Computed values

| crystal | symmetry | method | result |
|---|---|---|---|
| BrFeO3Sr2 | P4/nmm, no. 129 | r²SCAN+U+rVV10 | elastic modulus c11 149 GPa; elastic modulus c12 76.1 GPa; elastic modulus c13 31.2 GPa; elastic modulus c33 47.7 GPa; elastic modulus c44 37.0 GPa; elastic modulus c66 78.7 GPa |
| AtPSr2 | R-3m, no. 166 | HSE06 | calculated band-gap energy 2.35 eV |
| D022 InPd3 | - | r2SCAN | imaginary part of the interband dielectric function at 0.5 eV 19; imaginary part of the interband dielectric function at 0.75 eV 18; imaginary part of the interband dielectric function at 1 eV 21; imaginary part of the interband dielectric function at 1.25 eV 27; imaginary part of the interband dielectric function at 1.5 eV 29; imaginary part of the interband dielectric function at 2 eV 20 |
| Cl6Cs3InRb2 | C2/m, no. 12 | r²SCAN+rVV10 | me*[010] 0.48 m_e; conduction-band effective mass along c 0.59 m_e |